## non-crystalline InGaZnO4 formed by cooling at 270 kelvin per picosecond, H atom (neighbours Zn at 1.65 Å (which has 3 O), Ga at 1.80 Å (4 O); nearest O at 2.48 and 2.53 Å) at an O vacancy holding one H (charge +1; as H on metal; the missing O was bonded to 1 In and 2 Zn; nearest metals Zn at 1.8 Å, In at 2.2 Å, Zn at 2.3 Å, In at 2.8 Å and Ga at 3.1 Å)
HSE06 on r²SCAN geometries results
remark: such values missed their lab check, which had only other elements; a learned potential made the glass; includes a lasting rearrangement of the glass
²H quadrupolar coupling constant (C_Q): 0.072 MHz
asymmetry parameter of the nuclear quadrupole interaction: 0.17